crystal & space group & functional & unscreened plasma energy of free electrons [eV] & least unscreened plasma energy over polarisations [eV] & lowest plasmon [eV] & plasmonic quality −ε1/ε2 at 633 nm & sunlight absorbed by an opaque piece [%] & daylight through a 10 nm film [%] \\
\hline
Ca4Mg3Al & P4/mmm, no. 123 & DFT (r2SCAN) & 4.92 & 4.49 & 10.38 & 0.63 & 32 & 38 \\